formula; space group; system; method; result
GdBO3; Pnma; -; a learned potential, harmonic, on a structure that the potential relaxed and DFT didn't; "lowest Γ-point optical phonon frequency from a machine-learned potential (negative if imaginary) 69 cm-1; ω_max(Γ) (MLIP, no LO-TO splitting) 1425 cm-1; MLIP-predicted frequency of the softest cell-doubling mode (negative for an unstable mode) 61 cm-1; largest imaginary phonon frequency from a machine-learning potential (given as negative, 0 if none) 0 cm-1; maximum phonon frequency (machine-learning potential) 1435 cm-1; mean phonon frequency ⟨ω⟩ (MLIP) 505 cm-1"
NaGdZn2N16H32Cl8; P2/m; -; a learned potential, harmonic, on a structure that the potential relaxed and DFT didn't; "lowest Γ-point optical phonon frequency from a machine-learned potential (negative if imaginary) -55 cm-1; ω_max(Γ) (MLIP, no LO-TO splitting) 3558 cm-1; MLIP-predicted frequency of the softest cell-doubling mode (negative for an unstable mode) -60 cm-1; largest imaginary phonon frequency from a machine-learning potential (given as negative, 0 if none) -60 cm-1; maximum phonon frequency (machine-learning potential) 3558 cm-1"
Ba11Mn24GeSb24; Imm2; element: Ge; a learned potential, harmonic, on a structure that the potential relaxed and DFT didn't; "lowest Γ-point optical phonon frequency from a machine-learned potential (negative if imaginary) 23 cm-1; ω_max(Γ) (MLIP, no LO-TO splitting) 208 cm-1; MLIP-predicted frequency of the softest cell-doubling mode (negative for an unstable mode) 21 cm-1; largest imaginary phonon frequency from a machine-learning potential (given as negative, 0 if none) 0 cm-1; maximum phonon frequency (machine-learning potential) 208 cm-1; mean phonon frequency ⟨ω⟩ (MLIP) 113 cm-1"
NaBaO3; C2/m; -; a learned potential, harmonic, on a structure that the potential relaxed and DFT didn't; "lowest Γ-point optical phonon frequency from a machine-learned potential (negative if imaginary) 69 cm-1; ω_max(Γ) (MLIP, no LO-TO splitting) 870 cm-1; MLIP-predicted frequency of the softest cell-doubling mode (negative for an unstable mode) 33 cm-1; largest imaginary phonon frequency from a machine-learning potential (given as negative, 0 if none) 0 cm-1; maximum phonon frequency (machine-learning potential) 873 cm-1; mean phonon frequency ⟨ω⟩ (MLIP) 262 cm-1"
Ba21W6MoO42; R-3; -; a learned potential, harmonic, on a structure that the potential relaxed and DFT didn't; "lowest Γ-point optical phonon frequency from a machine-learned potential (negative if imaginary) 20 cm-1; ω_max(Γ) (MLIP, no LO-TO splitting) 802 cm-1; MLIP-predicted frequency of the softest cell-doubling mode (negative for an unstable mode) -16 cm-1; largest imaginary phonon frequency from a machine-learning potential (given as negative, 0 if none) -16 cm-1; maximum phonon frequency (machine-learning potential) 802 cm-1"
Zn2As2O7; C2/c; -; a learned potential, harmonic, on a structure that the potential relaxed and DFT didn't; "lowest Γ-point optical phonon frequency from a machine-learned potential (negative if imaginary) 77 cm-1; ω_max(Γ) (MLIP, no LO-TO splitting) 992 cm-1; MLIP-predicted frequency of the softest cell-doubling mode (negative for an unstable mode) 45 cm-1; largest imaginary phonon frequency from a machine-learning potential (given as negative, 0 if none) 0 cm-1; maximum phonon frequency (machine-learning potential) 1017 cm-1; mean phonon frequency ⟨ω⟩ (MLIP) 403 cm-1"
InGaAl2O6; C2/c; -; a learned potential, harmonic, on a structure that the potential relaxed and DFT didn't; "lowest Γ-point optical phonon frequency from a machine-learned potential (negative if imaginary) 54 cm-1; ω_max(Γ) (MLIP, no LO-TO splitting) 907 cm-1; MLIP-predicted frequency of the softest cell-doubling mode (negative for an unstable mode) 61 cm-1; largest imaginary phonon frequency from a machine-learning potential (given as negative, 0 if none) 0 cm-1; maximum phonon frequency (machine-learning potential) 944 cm-1; mean phonon frequency ⟨ω⟩ (MLIP) 435 cm-1"
Zr3Co39Ga38; P4/m; -; a learned potential, harmonic, on a structure that the potential relaxed and DFT didn't; "lowest Γ-point optical phonon frequency from a machine-learned potential (negative if imaginary) 48 cm-1; ω_max(Γ) (MLIP, no LO-TO splitting) 295 cm-1; MLIP-predicted frequency of the softest cell-doubling mode (negative for an unstable mode) 24 cm-1; largest imaginary phonon frequency from a machine-learning potential (given as negative, 0 if none) 0 cm-1; maximum phonon frequency (machine-learning potential) 299 cm-1; mean phonon frequency ⟨ω⟩ (MLIP) 183 cm-1"
Ba10(O2)(PO4)6; P-3; -; a learned potential, harmonic, on a structure that the potential relaxed and DFT didn't; "lowest Γ-point optical phonon frequency from a machine-learned potential (negative if imaginary) 22 cm-1; ω_max(Γ) (MLIP, no LO-TO splitting) 1106 cm-1; MLIP-predicted frequency of the softest cell-doubling mode (negative for an unstable mode) 34 cm-1; largest imaginary phonon frequency from a machine-learning potential (given as negative, 0 if none) 0 cm-1; maximum phonon frequency (machine-learning potential) 1114 cm-1; mean phonon frequency ⟨ω⟩ (MLIP) 404 cm-1"